First-principles data

* the reaction CH3C(O)2CHC(CH)O* → CH3C(O)2CHC(C)O* + H* on Ir(100): rev-vdW-DF2 C–H distance in the transition state, breaking bond 1.44 Å, imaginary frequency of the transition state (magnitude, rigid slab) 742 cm-1, net Bader charge on the adsorbate in the activated complex -1.43 e, ΔE_ZPE‡ for the forward reaction -0.13 eV
* reaction Rh(CH2CHCHCH2)(Cp)* + O* → Rh(CH2CHCHCH)(Cp)* + OH* on Rh(100): rev-vdW-DF2 C–H distance in the transition state, breaking bond 1.34 Å, forming H-O bond distance at the TS 1.27 Å, imaginary frequency of the transition state (magnitude, rigid slab) 1423 cm-1, net Bader charge on the adsorbate in the activated complex -0.96 e, ΔE_ZPE‡ for the forward reaction -0.18 eV